{"compound": "reaction Co(Me-amd)2* → Co(Me-amd)* + Me-amd* on Co/Si-terminated CoSi2(110)", "system": "Me-amd: N,N'-dimethylacetamidinate", "method": "harmonic transition-state theory on r2SCAN+rVV10//rev-vdW-DF2", "remark": "the same calculation in rev-vdW-DF2 missed its lab check on barriers; may be bound too weakly, as this method favours another spin; DFT didn't follow the whole path", "log10 of the forward rate constant in s⁻¹ (200 °C)": 5.7, "log10 of the forward rate constant in s⁻¹ (300 °C)": 6.9, "log10 of the forward rate constant in s⁻¹ (400 °C)": 7.7, "log10 of the backward rate constant in s⁻¹ (300 °C, per site at unit coverages)": -16.3, "log10 of the reaction probability per collision from the gas (300 °C)": 0.0}